{"formula": "Hg3Zn3S2Te4", "sg": "P3m1", "xc": "MACE-MPA-0 (machine-learned potential)", "compression modulus [GPa]": 42}